First-principles data

amorphous InGaZnO4 with a low mass density of 5.53 g cm⁻³, H atom (neighbours Ga at 1.69 Å (which has 3 O), In at 1.92 Å (4 O); nearest O at 2.68 and 2.74 Å) at an O vacancy holding one H (charge -1; as H on metal; the missing O was bonded to 3 In and 1 Ga; nearest metals Zn at 1.4 Å, In at 1.8 Å, In at 2.3 Å, Ga at 3.0 Å and Ga at 3.5 Å) by HSE06 on r²SCAN geometries (remark: such values missed their lab check, which had only other elements; a learned potential made the glass; metals trap two of the electrons, and in HSE06 such forms are almost never as stable as charge +1; includes a lasting rearrangement of the glass) -> ²H NMR quadrupolar coupling parameter C_Q 0.065 MHz, asymmetry ηQ of the quadrupole coupling tensor 0.35